First-principles data

According to r2SCAN, Cd5STe3Se (Cm) has an average distance d_avg from Se to the 6 nearest atoms of 2.919 angstrom and an average distance d_avg from Te to the 6 nearest atoms of 3.020 angstrom.